Simulation summary

Within r2SCAN, the point defect V(Ca)^{0} in Ca2 Ni1 Zn7 [P-4m2] (30-atom simulation cell, with respect to the elemental phases) is found to have a defect formation enthalpy ΔHf of 3.09 eV.

A neutral F interstitial in Cd3HgZn4S8 [Pm] (32-atom cell, from the pure elements) was studied in MS0 (remark: doubtful: it includes the strain energy of another functional's geometry), where its defect formation enthalpy ΔHf equals -1.03 eV.

Within MS0, the point defect V(Rh)^{0} (site 3 of 3) in As3 Au1 La2 Rh4 [P-4m2] (30-atom simulation cell, with respect to the elemental phases) (remark: doubtful: it includes the strain energy of another functional's geometry) is found to have a defect formation enthalpy ΔHf of -0.30 eV.

Within r²SCAN+SOC, the point defect H(i)^{0} in Au1 Bi2 Zr6 [P31m] (27-atom simulation cell, with respect to the elemental phases) (remark: doubtful: it includes the strain energy of another functional's geometry) is found to have a defect formation enthalpy ΔHf of -0.60 eV.

Within PBEsol, a neutral Sb interstitial in In3GaSb4 [P-4m2] (32-atom cell, from the pure elements) (remark: doubtful) is found to have a defect formation enthalpy ΔHf of 1.84 eV.

The point defect V(P)^{0} (site 2 of 6) in Al2 Ga1 In3 P6 [Cm] (36-atom simulation cell, with respect to the elemental phases) was studied in r²SCAN+rVV10, where its defect formation enthalpy ΔHf equals 3.49 eV.

Within r2SCAN, the point defect Se(Te)^{0} (site 3 of 5) in Se3 Te5 Zn8 [Cm] (32-atom simulation cell, with respect to the elemental phases) (remark: doubtful: it includes the strain energy of another functional's geometry) is found to have a defect formation enthalpy ΔHf of -0.58 eV.

The point defect C(i)^{0} in C1 S5 Y5 [P-1] (33-atom simulation cell, with respect to the elemental phases) was studied in r²SCAN+SOC (remark: doubtful: it includes the strain energy of another functional's geometry), where its defect formation enthalpy ΔHf equals -0.39 eV.

The point defect Te(Se)^{0} (next to 4 Zn) in Hg2 Se2 Te5 Zn5 [P1] (28-atom simulation cell, with respect to the elemental phases) was studied in HSE06 (remark: doubtful: it includes the strain energy of another functional's geometry), where its defect formation enthalpy ΔHf equals 0.42 eV.

A neutral C interstitial in Hf4Nb2C3N3 [P2/m] (24-atom cell, from the pure elements) was studied in r²SCAN+D3(BJ) (remark: doubtful: it includes the strain energy of another functional's geometry), where its defect formation enthalpy ΔHf equals 5.15 eV.

The point defect V(Au)^{0} (site 4 of 5) in Ag3 Au12 Pd1 [P4/mmm] (32-atom simulation cell, with respect to the elemental phases) was studied in PBEsol, where its defect formation enthalpy ΔHf equals 0.83 eV.

Within PBEsol, the point defect N(Al)^{0} (next to 4 C) in Al1 C1 N1 Nb1 [P3m1] (36-atom simulation cell, with respect to the elemental phases) is found to have a defect formation enthalpy ΔHf of 5.61 eV.

The point defect Ba(i)^{0} in Ba4 C2 Cu1 Na1 O10 [I-42m] (36-atom simulation cell, with respect to the elemental phases) was studied in rev-vdW-DF2 (remark: doubtful: it includes the strain energy of another functional's geometry), where its defect formation enthalpy ΔHf equals 1.99 eV.

Within PBEsol, the point defect Ni(As)^{0} (next to 3 Co and 6 Ni) in As1 Co1 Ni1 [P-62m] (27-atom simulation cell, with respect to the elemental phases) is found to have a defect formation enthalpy ΔHf of 2.45 eV.

Within r2SCAN, the point defect V(Ga)^{0} in Ga1 Ir2 Mg2 [P4/mbm] (40-atom simulation cell, with respect to the elemental phases) (remark: doubtful) is found to have a defect formation enthalpy ΔHf of 3.99 eV.

The point defect V(N)^{0} in N1 Sc3 Zn1 [Imma] (30-atom simulation cell, with respect to the elemental phases) was studied in PET-OMat-S (machine-learned potential), where its defect formation enthalpy ΔHf equals 4.50 eV.